Calculated properties

uncovered (110) face of tungsten, O atom (in C5MoO5; bonded to C; one of 3 alike) of reacted Mo(CO)6 (split into C5MoO5 (on W) and CO (on W)), coverage 0.88 per nm² by r²SCAN ΔSCF on r²SCAN+rVV10 geometries (remark: not checked against measurements; other products may be lower) => shift in oxygen 1s binding energy, referred to the vacuum level by adding the adsorbate-free surface's work function, from that of oxygen bonded to carbon in molybdenum hexacarbonyl vapor -2.58 eV, initial-state part of the O 1s shift (relative to O bonded to C in gaseous hexacarbonylmolybdenum, after adding the adsorbate-free surface's work function) -0.23 eV, final-state (screening) part of the O 1s shift (relative to O bonded to C in gaseous hexacarbonylmolybdenum, after adding the adsorbate-free surface's work function) -2.35 eV
gaseous HfBr⁻, anion of: hafnium monobromide by ωB97M-V//ωB97X-D3(BJ) => lowest-energy spin multiplicity 3
substitutional Fe on the W site next to Se vacancy in freestanding 2H-WSe2 monolayer by rev-vdW-DF2 (remark: its spin or shape changed in this method; not checked against measurements) => binding energy (energy released on pairing) for neutral defects 1.08 eV
zircon-type HfSiO4, hydrogen–hydrogen complex (H_i–H_i), charge 0, C2 symmetry by HSE06 at r²SCAN's lattice => H-H bond distance at the defect site 0.734 Å
Tc + Cs system (two neutral atoms in free space), lowest electronic state found, spin-unrestricted by scalar-relativistic r²SCAN => net number of unpaired spins at a separation of 1.5 Å 2, net number of unpaired spins at a separation of 1.6 Å 2, net number of unpaired spins at a separation of 2.4 Å 4, net number of unpaired spins at a separation of 2.6 Å 4
gaseous ethanol (EtOH), O atom (bonded to H and C), isolated molecule by PBEsol ΔSCF on r²SCAN+rVV10 geometries => O 1s core-electron binding energy (CEBE) relative to vacuum after calibration to a single measured line 538.83 eV, EB(O 1s) − EB(O 1s of O bonded to 2 H in gas-phase H2O) -1.07 eV
fully strained (unrelaxed in-plane) epitaxial Re layer on Pt(100), 2 monolayers by r²SCAN+rVV10 => WF 4.74 eV, shortest interfacial bond length to substrate Pt 2.77 Å, Bader atomic charge averaged over the first layer 0.41 e, absolute value of the Hirshfeld-projected spin moment per atom, top layer 0.00 μB, εd − EF (top layer) -0.65 eV
bixbyite Y2O3, oxygen-site nitrogen, charge -1, atom: Y with 1 N at 2.23 Å and 5 O at 2.26 to 2.38 Å, 2.2 Å from the defect by PBEsol ΔSCF on r²SCAN geometries (remark: such values missed their lab check, which had only other elements) => Y 3d core-level shift relative to the same site in the perfect crystal -0.86 eV, Y 3d binding energy minus its site-averaged value in the defect-free lattice -0.88 eV
R-type MoSe2/WSe2 heterobilayer (MoSe2 on top) with AbA BcB stacking, sites lettered from the bottom, anions in capitals, strained to a common lattice, doped by two symmetric gates, carriers at 300 K, atoms held fixed by rev-vdW-DF2 with spin-orbit coupling (remark: not checked against measurements) => carrier density in layer 1 from the bottom normalized to the total of 0.3×10¹³ electrons/cm² 0.42, carrier density in layer 2 from the bottom normalized to the total of 0.3×10¹³ electrons/cm² 0.58, carrier density in layer 1 from the bottom normalized to the total of 1×10¹³ electrons/cm² 0.42, carrier density in layer 2 from the bottom normalized to the total of 1×10¹³ electrons/cm² 0.58, carrier density in layer 1 from the bottom normalized to the total of 3×10¹³ electrons/cm² 0.43, carrier density in layer 2 from the bottom normalized to the total of 3×10¹³ electrons/cm² 0.57
gallium zinc oxide (amorphous, 1 Ga per 1 Zn), O atom (neighbours Ga at 1.82 Å (which has 3 O), Ga at 1.88 Å (4 O), Zn at 2.04 Å (4 O); 3.07 Å from the defect) at an O vacancy (charge +1; the missing O was bonded to 2 Ga and 1 Zn; nearest metals Ga at 1.9 Å, Zn at 2.2 Å, Ga at 2.9 Å, Ga at 3.0 Å and Ga at 3.6 Å) by LAK on r²SCAN geometries (remark: not checked against measurements; a learned potential made the glass; this form is never the stable one in HSE06) => A_iso(¹⁷O) -49.3 MHz, principal value of A(¹⁷O) with the smallest magnitude -33.2 MHz, intermediate-magnitude principal value of the ¹⁷O hyperfine tensor -33.8 MHz, largest-magnitude principal component of the oxygen-17 hyperfine interaction -80.9 MHz
baddeleyite-type HfO2, hydrogen–nitrogen complex (H_i–N_i), net spin 0 μB at charge +2 and 1 μB at charge +1, in a metastable form at charge +1 by HSE06 (remark: one charge is never the lowest (negative U); such energies were too low in their lab check) => vertical photoionization energy for electron emission from charge state +1 1.81 eV
low-cristobalite SiO2 (101) facet terminated by single silanols at 4.9/nm², surface O atom (bonded to Si, and to Hf of the adsorbate; 0.3 Å below the adsorbate-free surface's top heavy atom) beside the adsorbed product of the step O-HfCl3* + H2S → O-HfCl2(SH)* + HCl (earlier: HfCl4 binds at O-H and loses Cl as HCl), coverage 0.61 per nm² by r²SCAN ΔSCF on r²SCAN+rVV10 geometries (remark: its lab check passed, but had no case like this; the product may have lower forms) => O 1s BE (vs. E_vac of the adsorbate-free surface, one-point calibration to experiment) 537.17 eV, binding energy offset of the oxygen 1s photoemission peak from the substrate's own peak -0.80 eV, initial-state contribution to the O 1s core-level shift relative to the substrate peak -0.12 eV, O 1s XPS shift due to final-state effects, measured from the substrate's own peak -0.68 eV